DFT results

W$_2$MoSi$_6$ in C222, orthorhombic, +1.6% (100) biaxial strain; PBE; cell volume per atom: 14.0 Å³/atom
IrNi$_3$GeSi$_3$ in Pm, monoclinic; PBEsol; enthalpy of formation: -0.55 eV atom⁻¹
AlBNSb in R3m; PBEsol; enthalpy of formation: -0.23 eV atom⁻¹
SnMoS$_4$, 2D form, biaxial strain ε$_∥$ = +2%; PBE; mean nearest-neighbour distance: 2.465 Å; vertical distance between the top and bottom atoms: 3.129 Å; minimum first-shell distance around Mo: 2.401 Å; distance from Mo to its farthest first-shell neighbor: 2.452 Å
BaCrSTe in Pmm2, orthorhombic; r²SCAN; magnetization M: 1.00 Bohr magnetons per atom
K$_2$TaNbO$_6$ in Amm2, orthorhombic, +0.75% (001) biaxial strain; PET-MAD-S 1.6 (machine-learned potential); cell volume per atom: 13.0 Å³/atom
Sc$_2$O$_3$ in R$\bar{3}$c, rhombohedral; PBEsol; wavenumber of the lowest-lying optical phonon at the Brillouin zone centre (negative if imaginary): 205.6 cm^-1; relative permittivity ε$_r$ (electronic contribution, averaged over directions): 4.827; long-wavelength refractive index n$_∞$ averaged over polarisation directions: 2.197; signed birefringence (n$_ε$ − n$_ω$): -0.083; vs lab value: Sc2O3 (Ia-3): electronic permittivity 4 (from n squared); Sc2O3 (phase not stated): refractive index 1.994 (at 589 nm, only one index listed)
WO$_3$ in Pm$\bar{3}$m, cubic, +0.75% (001) biaxial strain; PBEsol; wavenumber of the lowest-lying optical phonon at the Brillouin zone centre (negative if imaginary): -312.6 cm^-1